First-principles data

PET-OMAD-S (machine-learned potential) predicts that Cd₂ZnSe₃ (space group P3m1) has a bulk modulus of 54 GPa.
GGA-PBEsol gives PbTi₂SiO₈ (space group P3m1) a mean electron mass of 0.77 electron masses.
GGA-PBEsol gives cuprous oxide (space group Pn-3m) (+6.75% shear, axes [001] and [110]) (remark: doubtful) a shear stress of 0.296 GPa.
GGA-PBE predicts that InGaPAs (space group Cm) (-1.5% biaxial strain parallel to (001)) has an energy relative to the unstrained cell of 4.094 meV/atom and a mean in-plane stress, positive in tension of -1.719 GPa.